[r²SCAN+rVV10] ZnCaAsCl in R-3m: electron effective mass mn* (density of states) = 0.52 m_e, CB effective density of states at 300 K = 9.3e+18 cm^-3, gap to the next-higher conduction band = 1.01 eV, mh* = 0.71 m_e, effective hole mass for density of states calculations = 2.0 m_e, effective density of states in the valence band at 300 K = 7e+19 cm^-3
[r2SCAN] Nb7LaO12 in P21/c: electron effective mass mn* (density of states) = 3.8 m_e, CB effective density of states at 300 K = 1.9e+20 cm^-3, gap to the next-higher conduction band = 0.00 eV, mh* = 2.6 m_e, effective hole mass for density of states calculations = 2.2 m_e, effective density of states in the valence band at 300 K = 8.2e+19 cm^-3
[r²SCAN+rVV10] CeSr3S7 in Imm2: electron effective mass mn* (density of states) = 34 m_e, CB effective density of states at 300 K = 5e+21 cm^-3, gap to the next-higher conduction band = 0.00 eV, mh* = 1.8 m_e, effective hole mass for density of states calculations = 4.3 m_e, effective density of states in the valence band at 300 K = 2.2e+20 cm^-3
[r2SCAN] InLiS2 in Pna21: electron effective mass mn* (density of states) = 0.34 m_e, CB effective density of states at 300 K = 5e+18 cm^-3, gap to the next-higher conduction band = 0.76 eV, mh* = 1.6 m_e, effective hole mass for density of states calculations = 2.4 m_e, effective density of states in the valence band at 300 K = 9.6e+19 cm^-3
[r²SCAN+rVV10] Fr2KErCl6 in Fm-3m: electron effective mass mn* (density of states) = 0.38 m_e, CB effective density of states at 300 K = 5.9e+18 cm^-3, gap to the next-higher conduction band = 0.15 eV, mh* = 3.2 m_e, effective hole mass for density of states calculations = 11 m_e, effective density of states in the valence band at 300 K = 9.4e+20 cm^-3
[r²SCAN+U] UCsBr6 in R-3m: electron effective mass mn* (density of states) = 7.5 m_e, CB effective density of states at 300 K = 5.1e+20 cm^-3, energy separation to the next conduction band of the same spin = 0.00 eV, mh* = 2.6 m_e, effective hole mass for density of states calculations = 6.3 m_e, effective density of states in the valence band at 300 K = 3.9e+20 cm^-3
[r²SCAN+rVV10] C13H13F3N2O2 in P-1: electron effective mass mn* (density of states) = 18 m_e, CB effective density of states at 300 K = 1.9e+21 cm^-3, gap to the next-higher conduction band = 0.00 eV, mh* = 26 m_e, effective hole mass for density of states calculations = 14 m_e, effective density of states in the valence band at 300 K = 1.3e+21 cm^-3
[r2SCAN] Lu2Ba2O5 in Ima2: electron effective mass mn* (density of states) = 0.54 m_e, CB effective density of states at 300 K = 1e+19 cm^-3, gap to the next-higher conduction band = 1.38 eV, mh* = 1.1 m_e, effective hole mass for density of states calculations = 2.4 m_e, effective density of states in the valence band at 300 K = 9.2e+19 cm^-3
[r²SCAN+rVV10] K2NpI4Cl2 in C2/m: electron effective mass mn* (density of states) = 9.7 m_e, CB effective density of states at 300 K = 7.6e+20 cm^-3, energy separation to the next conduction band of the same spin = 0.01 eV, mh* = 2.4 m_e, effective hole mass for density of states calculations = 2.7 m_e, effective density of states in the valence band at 300 K = 1.1e+20 cm^-3
[r²SCAN+rVV10] C4H8N16O2 in P-1: electron effective mass mn* (density of states) = 9.3 m_e, CB effective density of states at 300 K = 7.1e+20 cm^-3, gap to the next-higher conduction band = 0.02 eV, mh* = 7.6 m_e, effective hole mass for density of states calculations = 8.2 m_e, effective density of states in the valence band at 300 K = 5.9e+20 cm^-3
[r²SCAN+rVV10] HgC12N6H8Br2 in P-1: electron effective mass mn* (density of states) = 5.0 m_e, CB effective density of states at 300 K = 2.8e+20 cm^-3, gap to the next-higher conduction band = 0.37 eV, mh* = 2.1 m_e, effective hole mass for density of states calculations = 3.6 m_e, effective density of states in the valence band at 300 K = 1.7e+20 cm^-3
[r2SCAN] Zn2(SeO3)F2 in Pnma: electron effective mass mn* (density of states) = 8.2 m_e, CB effective density of states at 300 K = 5.9e+20 cm^-3, gap to the next-higher conduction band = 0.00 eV, mh* = 4.6 m_e, effective hole mass for density of states calculations = 12 m_e, effective density of states in the valence band at 300 K = 1e+21 cm^-3
[r²SCAN+rVV10] K2Ge3Te5 in C2/m: electron effective mass mn* (density of states) = 0.62 m_e, CB effective density of states at 300 K = 1.2e+19 cm^-3, gap to the next-higher conduction band = 1.03 eV, mh* = 0.69 m_e, effective hole mass for density of states calculations = 2.2 m_e, effective density of states in the valence band at 300 K = 8.4e+19 cm^-3
[r²SCAN+rVV10] YO in P-3m1: electron effective mass mn* (density of states) = 2.0 m_e, CB effective density of states at 300 K = 7.1e+19 cm^-3, gap to the next-higher conduction band = 0.70 eV, mh* = 2.0 m_e, effective hole mass for density of states calculations = 8.4 m_e, effective density of states in the valence band at 300 K = 6.1e+20 cm^-3
[r²SCAN+U] Ti13O22 in P-1: electron effective mass mn* (density of states) = 12 m_e, CB effective density of states at 300 K = 1e+21 cm^-3, energy separation to the next conduction band of the same spin = 0.00 eV, mh* = 49 m_e, effective hole mass for density of states calculations = 13 m_e, effective density of states in the valence band at 300 K = 1.2e+21 cm^-3
[r2SCAN] RbGdF4 in P4/mmm: electron effective mass mn* (density of states) = 13 m_e, CB effective density of states at 300 K = 1.2e+21 cm^-3, energy separation to the next conduction band of the same spin = 0.00 eV, separation between the spin-up and spin-down conduction band minima = 0.61 eV, mh* = 2.9 m_e, effective hole mass for density of states calculations = 3.1 m_e
[r2SCAN] PtCs3H5 in P4/mbm: electron effective mass mn* (density of states) = 1.5 m_e, CB effective density of states at 300 K = 4.7e+19 cm^-3, gap to the next-higher conduction band = 0.00 eV, mh* = 0.80 m_e, effective hole mass for density of states calculations = 0.76 m_e, effective density of states in the valence band at 300 K = 1.7e+19 cm^-3
[r²SCAN+rVV10] ScBeRbSe3 in P21/m: electron effective mass mn* (density of states) = 1.2 m_e, CB effective density of states at 300 K = 3.4e+19 cm^-3, gap to the next-higher conduction band = 0.33 eV, mh* = 0.69 m_e, effective hole mass for density of states calculations = 1.9 m_e, effective density of states in the valence band at 300 K = 6.8e+19 cm^-3
[r²SCAN+rVV10] CsVS3 in P-1: electron effective mass mn* (density of states) = 7.8 m_e, CB effective density of states at 300 K = 5.5e+20 cm^-3, energy separation to the next conduction band of the same spin = 0.02 eV, mh* = 2.2 m_e, effective hole mass for density of states calculations = 3.5 m_e, effective density of states in the valence band at 300 K = 1.7e+20 cm^-3
[r2SCAN] calcite-type AlBO3: electron effective mass mn* (density of states) = 1.6 m_e, CB effective density of states at 300 K = 5.1e+19 cm^-3, gap to the next-higher conduction band = 0.72 eV, mh* = 1.9 m_e, effective hole mass for density of states calculations = 3.7 m_e, effective density of states in the valence band at 300 K = 1.8e+20 cm^-3
[r²SCAN+rVV10] Np2LiRbSe4 in Cmcm: electron effective mass mn* (density of states) = 0.68 m_e, CB effective density of states at 300 K = 1.4e+19 cm^-3, energy separation to the next conduction band of the same spin = 0.61 eV, mh* = 0.33 m_e, effective hole mass for density of states calculations = 2.0 m_e, effective density of states in the valence band at 300 K = 7e+19 cm^-3
[r2SCAN] Ca5PbS6 in C2/m: electron effective mass mn* (density of states) = 0.93 m_e, CB effective density of states at 300 K = 2.2e+19 cm^-3, gap to the next-higher conduction band = 0.61 eV, mh* = 2.9 m_e, effective hole mass for density of states calculations = 5.3 m_e, effective density of states in the valence band at 300 K = 3e+20 cm^-3
[r²SCAN+rVV10] Nb4InTe4Se4 in R3m: electron effective mass mn* (density of states) = 5.7 m_e, CB effective density of states at 300 K = 3.4e+20 cm^-3, energy separation to the next conduction band of the same spin = 0.07 eV, separation between the spin-up and spin-down conduction band minima = 0.07 eV, mh* = 6.3 m_e, effective hole mass for density of states calculations = 7.1 m_e
[r²SCAN+rVV10] Pb2InNpCl8 in P2/m: electron effective mass mn* (density of states) = 2.9 m_e, CB effective density of states at 300 K = 1.3e+20 cm^-3, energy separation to the next conduction band of the same spin = 0.02 eV, separation between the spin-up and spin-down conduction band minima = 0.05 eV, mh* = 14 m_e, effective hole mass for density of states calculations = 9.6 m_e
[r²SCAN+rVV10] BaCs2I4 in C2/m: electron effective mass mn* (density of states) = 0.80 m_e, CB effective density of states at 300 K = 1.8e+19 cm^-3, gap to the next-higher conduction band = 1.18 eV, mh* = 1.1 m_e, effective hole mass for density of states calculations = 1.4 m_e, effective density of states in the valence band at 300 K = 4.1e+19 cm^-3
[r²SCAN+U] MnBi2F8 in C2/m: electron effective mass mn* (density of states) = 0.87 m_e, CB effective density of states at 300 K = 2e+19 cm^-3, energy separation to the next conduction band of the same spin = 0.93 eV, mh* = 9.2 m_e, effective hole mass for density of states calculations = 9.9 m_e, effective density of states in the valence band at 300 K = 7.9e+20 cm^-3
[r²SCAN+rVV10] AsSCl in P21/c: electron effective mass mn* (density of states) = 0.90 m_e, CB effective density of states at 300 K = 2.2e+19 cm^-3, gap to the next-higher conduction band = 0.02 eV, mh* = 1.7 m_e, effective hole mass for density of states calculations = 2.8 m_e, effective density of states in the valence band at 300 K = 1.2e+20 cm^-3
[r2SCAN] Tb3ONSe2 in C2/m: electron effective mass mn* (density of states) = 1.8 m_e, CB effective density of states at 300 K = 5.9e+19 cm^-3, gap to the next-higher conduction band = 0.06 eV, mh* = 1.2 m_e, effective hole mass for density of states calculations = 2.0 m_e, effective density of states in the valence band at 300 K = 7e+19 cm^-3
[r²SCAN+rVV10] C2H8NO5P in P21/c: electron effective mass mn* (density of states) = 6.8 m_e, CB effective density of states at 300 K = 4.4e+20 cm^-3, gap to the next-higher conduction band = 0.00 eV, mh* = 11 m_e, effective hole mass for density of states calculations = 17 m_e, effective density of states in the valence band at 300 K = 1.7e+21 cm^-3
[r²SCAN+rVV10] Ni(H2PO2)2·6H2O in C2/c: electron effective mass mn* (density of states) = 1.9 m_e, CB effective density of states at 300 K = 6.4e+19 cm^-3, energy separation to the next conduction band of the same spin = 0.00 eV, separation between the spin-up and spin-down conduction band minima = 1.30 eV, effective hole mass for density of states calculations = 24 m_e, effective density of states in the valence band at 300 K = 2.9e+21 cm^-3
[r2SCAN] ZnAg2KF5 in Immm: electron effective mass mn* (density of states) = 0.51 m_e, CB effective density of states at 300 K = 9e+18 cm^-3, gap to the next-higher conduction band = 4.35 eV, mh* = 4.6 m_e, effective hole mass for density of states calculations = 9.1 m_e, effective density of states in the valence band at 300 K = 6.9e+20 cm^-3
[r²SCAN+U+rVV10] MnN2F4 in C2/m: electron effective mass mn* (density of states) = 14 m_e, CB effective density of states at 300 K = 1.4e+21 cm^-3, energy separation to the next conduction band of the same spin = 1.97 eV, separation between the spin-up and spin-down conduction band minima = 1.36 eV, mh* = 6.7 m_e, effective hole mass for density of states calculations = 5.9 m_e